formula & space group & case & theory & result \\
\hline
Cu2MgP2S6 & R3 & - & HSE06 hybrid DFT & calculated energy gap 3.7 eV \\
rocksalt CaO & Fm-3m & - & the study of doping limits (r2SCAN, against HSE06's band edges) & p-type doping limit relative to the valence band maximum -0.06 eV; EC − EF at the n-type doping limit -0.31 eV \\
AgCdInS3 & Cm & (51-2)-oriented surface & r2SCAN+rVV10 & surface energy γ 0.6 J/m^2 \\
HfZr5C5 & C2/m & - & r2SCAN meta-GGA & volume per atom 14 Å^3/atom \\